{"compound": "orthorhombic ScCoGeC", "space_group": "Pmc21", "method": "DFT (PBEsol)", "N(E) within ~0.4 eV of EF [states/eV per atom]": 0.571}
{"compound": "monoclinic Fe3Ru2Pt4Ni3", "space_group": "P2/m", "method": "DFT (PBEsol)", "remark": "not the ground state", "N(E) within ~0.4 eV of EF [states/eV per atom]": 1.194, "spin polarization ratio near the Fermi energy [%]": -0.79, "highest spin moment of any atom [μ_B]": 2.918}
{"compound": "MnCo3Al2Ga2", "space_group": "P4mm", "method": "DFT (PBEsol)", "N(E) within ~0.4 eV of EF [states/eV per atom]": 0.520, "spin polarization ratio near the Fermi energy [%]": -6.06, "highest spin moment of any atom [μ_B]": 2.292, "E − E(P4/mmm order, 8% unlike pairs) [meV per atom]": -11.39}
{"compound": "trigonal Ba2SrScTi2O9", "space_group": "P-3m1", "method": "mBEEF", "N(E) within ~0.4 eV of EF [states/eV per atom]": 0.516}
{"compound": "monoclinic Fe2CoMn3", "space_group": "P2/m", "system": "pressure: 8 GPa", "method": "BLYP", "N(E) within ~0.4 eV of EF [states/eV per atom]": 1.260, "highest spin moment of any atom [μ_B]": 1.074}
{"compound": "Fe2Mo", "space_group": "P63/mmc", "method": "MS2", "N(E) within ~0.4 eV of EF [states/eV per atom]": 1.006, "spin polarization ratio near the Fermi energy [%]": -0.24, "highest spin moment of any atom [μ_B]": 1.472}
{"compound": "tetragonal Nb2MnCu9", "space_group": "P4/mmm", "system": "fixed Nb2MnPt9 cell", "method": "hybrid DFT (HSE06)", "N(E) within ~0.4 eV of EF [states/eV per atom]": 0.421, "spin polarization ratio near the Fermi energy [%]": -28.59, "highest spin moment of any atom [μ_B]": 4.609}
{"compound": "orthorhombic Hf2TiVO8", "space_group": "Pmm2", "system": "uniaxial strain ε = +1.6% along [010]", "method": "DFT (PBEsol)", "N(E) within ~0.4 eV of EF [states/eV per atom]": 0.250, "spin polarization ratio near the Fermi energy [%]": 80.48, "highest spin moment of any atom [μ_B]": 0.891, "strain energy per atom [meV per atom]": 2.267, "uniaxial stress (+ tensile, − compressive) [GPa]": 3.763}
{"compound": "orthorhombic Ba4MnCuSi6", "space_group": "Fmm2", "method": "hybrid DFT (HSE06)", "remark": "not the ground state", "N(E) within ~0.4 eV of EF [states/eV per atom]": 0.325, "spin polarization ratio near the Fermi energy [%]": -25.26, "highest spin moment of any atom [μ_B]": 4.358}
{"compound": "orthorhombic FeCoNi6", "space_group": "Cmcm", "system": "+1% biaxial strain parallel to (010)", "method": "DFT (r2SCAN)", "N(E) within ~0.4 eV of EF [states/eV per atom]": 0.864, "spin polarization ratio near the Fermi energy [%]": -68.46, "highest spin moment of any atom [μ_B]": 3.200, "strain energy per atom [meV per atom]": 1.866, "mean in-plane stress σ∥ (positive = tensile) [GPa]": 2.494}
{"compound": "trigonal Ni5AuIn9", "space_group": "P31m", "method": "r2SCAN+rVV10", "N(E) within ~0.4 eV of EF [states/eV per atom]": 0.281}
{"compound": "CoAg", "space_group": "R-3m", "system": "spins alternating (11-20) planes", "method": "DFT (PBEsol)", "N(E) within ~0.4 eV of EF [states/eV per atom]": 1.578, "highest spin moment of any atom [μ_B]": 1.436, "total energy with respect to the ferromagnetically initialised solution [meV per Co atom]": 177.2}